Simulation summary

Task: estimate the PBE result for 9R-ZnS (11-20) (3.8 Å slab).
Answer: surface formation energy 0.3 J m⁻²